formula & space group & functional & calculated band gap [eV] \\
\hline
NiAlAtO₆ & P4₂nm & r2SCAN+U & 0.2 \\
CeZnSbO & P4/nmm & DFT-HSE06 & 0.6 \\
ZrNiPdSn & F4̄3m & DFT-HSE06 & 0.0 \\
Ca2LaRhO6 & P21/c & DFT-HSE06 & 1.2 \\
gold monochloride & P4₂/ncm & DFT-HSE06 & 2.9 \\
Rb₆MnCl₈ & Fm3̄m & DFT-HSE06 & 4.9 \\
MnP-type RhSb & - & DFT-HSE06 & 0.0 \\
LaCo₂Ga₂ & I4/mmm & DFT-r2SCAN & 0.0 \\